First-principles data

We ran one-shot HSE06 on r2SCAN+rVV10 orbitals and geometries on a freestanding HfO2 thin film with (111) surfaces and 5 cation layers derived from the cubic P-43m structure (at -3% biaxial strain, bare, held to its symmetry) (remark: not checked against measurements; keeps its phase only while its symmetry is held) and found that its surface energy σ (mean of both faces, relative to the equally strained crystal) is 0.84 J/m^2 and its energy with respect to strain-free monoclinic bulk (P21/c) is 450.0 meV per cation.
When a free-standing (-101) film of 8 cation layers cut from monoclinic (P21/c) Hf0.5Zr0.5O2 (Hf and Zr in alternate planes, with 1 × (3 O replaced by 2 N) on each face per 35 Å² cell) is calculated with r2SCAN on r2SCAN+rVV10 geometries (remark: not checked against measurements), the surface energy σ (mean of both faces, relative to the crystal and free NH3 and H2O at 0 K) is 3.58 J/m^2, the ΔE vs. bulk m-phase (P21/c) and free NH3 and H2O at 0 K is 979.8 meV per cation, the reaction energy per 3 O replaced by 2 N in the bare film, consuming NH3 and releasing H2O (negative if favorable) is 4.498 eV and the size of the vacuum-level shift from one face to the other is 0.01 eV.
When a freestanding (110)-oriented monoclinic ZrO2 (P21/c) thin film with a thickness of 8 cation layers (2×1 cell, bare) is calculated with PBEsol on r2SCAN+rVV10 geometries (remark: not checked against measurements), the surface energy σ (mean of both faces) is 1.37 J/m^2, the energy measured from that of the bulk P21/c monoclinic structure is 412.6 meV per cation and the size of the vacuum-level shift from one face to the other is 0.00 eV.